DFT results

Calculations on HCl* + O* → OH* + Cl* on the mixed aluminum–rhodium-terminated (110) surface of RhAl with rev-vdW-DF2 (remark: this method missed its lab check; no saddle, as the path falls straight to the products; the top lies below the separated reactants or products) yield an energy of the proposed path's top above the separately adsorbed reactants of -0.09 eV. Calculations on the reaction ScI3* + Si* → ScI2* + SiI* on Sc/Si-terminated ScSi(010) (axes c < a < b) with rev-vdW-DF2 (remark: this method missed its lab check; no saddle, and the path may rise further) yield an energy of the proposed path's top above the separately adsorbed reactants of 1.71 eV.